Simulation summary

r2SCAN meta-GGA gives huntite-type YSc3(BO3)4 a highest polar longitudinal frequency of 1420 cm-1.